Within Boltzmann equation in r²SCAN+rVV10, ordered Mg0.5Cd0.25Zn0.25Se (I-42m, tetragonal) is found to have a wave-like tunneling fraction of the lattice thermal conductivity at room temperature from the Boltzmann transport equation with r2SCAN of 1.30 %, a lattice thermal conductivity anisotropy ratio κ_max/κ_min at room temperature (BTE, r2SCAN) of 1.21, a lowest principal lattice thermal conductivity at room temperature from the phonon Boltzmann equation with r2SCAN force constants of 6.27 W/m-K, a mean phonon Γ/ω (r2SCAN+vdW, 300 K) of 0.9 % and an average lattice thermal conductivity at room temperature from the Boltzmann transport equation with r2SCAN of 7.16 W/m-K.